According to SCAN+rVV10, BaAuCuGe<sub>2</sub> [#119] has a mean atomic volume of 20.9 Å³ per atom.
According to DD-r2SCANH, IBrCl<sub>2</sub> [#2] has a calculated direct gap E<sub>g</sub>,dir of 3.757 eV.
According to DFT (PBEsol), Ta<sub>2</sub>ZrTiN<sub>4</sub> [#65] (remark: without LO-TO splitting) has a highest phonon wavenumber at q = 0 (without LO–TO splitting) of 579 cm-1.
At the PET-OMAD-S (machine-learned potential) level, K2NiF4-type Ba<sub>2</sub>SnO<sub>4</sub> (-0.5% uniaxial deformation along [001]) shows a strain energy of 0.216 meV per atom and an axial stress under uniaxial loading (tensile positive) of -0.823 GPa.
According to DFT (PBEsol), ZrCoZn [#63] (+0.8% uniaxial deformation along [001]) has a minimum optical phonon frequency ω<sub>min</sub> at the Γ point (imaginary modes negative) of 133.6 cm-1.
According to DFT (PBEsol), MgAg<sub>2</sub>GeS<sub>4</sub> [#111] has an incompressibility of 65 GPa.
According to DFT (PBEsol), YSc<sub>2</sub>In<sub>2</sub>N<sub>5</sub> [#8] (+4.5% biaxial strain in (001), no Poisson relaxation) (remark: without LO-TO splitting) has a highest phonon wavenumber at q = 0 (without LO–TO splitting) of 548 cm-1.
At the HISS level, CaClI [#12] shows a calculated direct gap E<sub>g</sub>,dir of 5.819 eV.
According to PET-OMat-S (machine-learned potential), In<sub>4</sub>PAs<sub>2</sub>Sb [#121] has a Hill shear modulus of 25.08 GPa, a polycrystalline Young's modulus (Hill) of 63.84 GPa, a second-order elastic constant C<sub>11</sub> of 69.01 GPa, a second-order elastic constant C<sub>12</sub> of 35.87 GPa, a second-order elastic constant C<sub>13</sub> of 35.98 GPa and a second-order elastic constant C<sub>33</sub> of 67.47 GPa.
According to PET-OMat-S (machine-learned potential), SrPtTe [#109] has an E<sub>f</sub> of -1.07 eV per atom.
According to DFT (PBEsol), Sc<sub>2</sub>Ag<sub>3</sub> [#139] has an E<sub>f</sub> of -0.30 eV per atom.
At the PET-MAD-S 1.6 (machine-learned potential) level, WRuN<sub>2</sub> [#156] (remark: doubtful: it relaxed to a cell whose proportions differ from the given one's by over 8%) shows a mean atomic volume of 11.8 Å³ per atom.